Computed values

W2CoYO8 in P1, triclinic
functional: r²SCAN+U
enthalpy of formation: -2.44 eV per atom

Tm2GeS in I41/amd, tetragonal
functional: DFT (r2SCAN)
shear modulus: 60 GPa
Young's modulus (Y): 145 GPa

La4Ge7 in C2221, orthorhombic
functional: DFT (r2SCAN)
enthalpy of formation: -0.83 eV per atom

AgBS2 in I-42d, tetragonal
functional: DFT (r2SCAN)
atomic volume: 16.1 Å³ per atom

AlPdSm(101) surface in Pnma, orthorhombic
functional: RPBE
E_ads(H) from RPBE: -0.46 eV

Fe4SrNaAs4 in Cmmm, orthorhombic
functional: DFT (r2SCAN)
enthalpy of formation: -0.47 eV per atom

ZnRhTi in P63/mmc, hexagonal
functional: DFT (r2SCAN)
volumetric mass density: 8.33 g/cm^3
signed distance to the hull of all other phases (positive above): 132 meV atom⁻¹
atomisation energy per atom: 4.40 eV per atom
electronic DOS g(EF): 0.80 per eV per atom

AuSeO3(010) surface in P-1, triclinic
functional: DFT (r2SCAN)
ionization potential: 6.27 eV

Zr5N6 in C2/m, interstitial Cl
functional: DFT (r2SCAN)
remark: with the framework broken
binding energy of an extra chlorine atom to the host lattice: -2.05 eV

BeHg3Te4 in P-43m, cubic
functional: derived from HSE06, and from the study of doping limits (r²SCAN+rVV10, against HSE06's band edges)
doping-limit window width: 1.24 eV

GaRh3La2(10-14) surface in R-3m, rhombohedral
functional: DFT (r2SCAN)
work function φ: 3.03 eV

ZnFe4 in I4/m, tetragonal
functional: DFT (r2SCAN)
enthalpy of formation: 0.02 eV per atom